{"compound": "intermetallic Pt5Ag", "space_group": "P4/mmm", "method": "EAM (force field)", "remark": "without LO-TO splitting", "highest zone-center phonon [cm⁻¹]": 169}
{"compound": "W2V2SSe7", "space_group": "P3m1", "system": "on the lattice of W2Mo2SSe7", "method": "r2SCAN+rVV10", "calculated band gap [eV]": 0.00}
{"compound": "intermetallic Ti3NbMoGa3", "space_group": "P4mm", "method": "SevenNet-l3i5 (machine-learned potential)", "remark": "doubtful: it relaxed to a cell whose proportions differ from the given one's by over 8%", "bulk modulus [GPa]": 137}
{"compound": "HP3-silicon disulfide", "method": "HSE06", "calculated smallest direct gap [eV]": 4.348}
{"compound": "K3RbSnGeAs4", "space_group": "P1", "method": "RS-DDH", "calculated band gap [eV]": 1.78}
{"compound": "sodium aluminum tin oxide (NaAlSnO4)", "space_group": "I-4", "method": "PBEsol", "shear modulus (Hill average) [GPa]": 21.52, "Young's modulus (Hill average) [GPa]": 55.56, "elastic constant C11 [GPa]": 82.14, "elastic constant C12 [GPa]": 29.51, "elastic constant C13 [GPa]": 34.18}
{"compound": "Mg2Hg3SeTe4", "space_group": "R3m", "system": "cell parameters taken from Mg2Hg3STe4", "method": "MACE-MPA-0 (machine-learned potential)", "remark": "without LO-TO splitting", "highest zone-center phonon [cm⁻¹]": 250}
{"compound": "LaAlSe2", "space_group": "P21/m", "method": "LDA", "hole mass (harmonic mean over directions) [m_e]": 0.332}
{"compound": "delafossite YCuO2", "space_group": "R-3m", "system": "biaxial ε∥ = +1%, (11-20) plane", "method": "r2SCAN", "calculated band gap [eV]": 2.89, "experimental value": "unstrained YCuO2 (phase not stated): optical gap = 3.5 eV"}
{"compound": "NbW3", "space_group": "P4/mmm", "method": "LDA", "bulk modulus [GPa]": 299}
{"compound": "magnesium mercury sulfide (MgHg3S4)", "space_group": "P-43m", "method": "TM", "electron effective mass [electron masses]": 0.08}
{"compound": "zirconium nickel silicide (ZrNi2Si2)", "space_group": "I4/mmm", "system": "biaxial ε∥ = -1.5%, (110) plane", "method": "PBEsol", "lowest optical phonon at the zone centre (negative if imaginary) [cm⁻¹]": 165.4}